DFT results

Nb4MoGe3 in C2/c, neutral molybdenum antisite on the germanium site (Mo_Ge) (next to 2 Ge and 8 Nb), 32-atom cell by hybrid DFT (HSE06) → density of states within about 0.4 eV of the Fermi energy 0.446 states/eV per atom
Ni3Ti-type TiPt3, gold replacing platinum (Au_Pt) (site 1 of 2), 8.33% Au by DFT (r2SCAN) → cell parameter a 5.557 angstrom, lattice constant c 9.113 angstrom, average of the 12 shortest interatomic distances from the doping site 2.794 angstrom, atomic volume change ΔΩ/Ω0 0.912 %
Cs2LiIrBr6 in P-3m1 by PET-OMAD-S (machine-learned potential) → GH 5.11 GPa, E_VRH 13.20 GPa, stiffness matrix element C11 25.94 GPa, stiffness matrix element C12 7.77 GPa, stiffness matrix element C13 2.03 GPa, stiffness matrix element C33 21.69 GPa
(010) CoAl2Si2 surface in C2/m, 5.5 Å film by DFT (LDA) (remark: doubtful: it includes the strain energy of another functional's geometry) → specific surface energy 1.61 J/m2